Computed values

AlGaAs<sub>2</sub> (P3m1, No. 156) (+1% (0001) biaxial strain) was studied in PBEsol (remark: without LO-TO splitting), where its ω<sub>max</sub>(Γ) equals 350 cm^-1.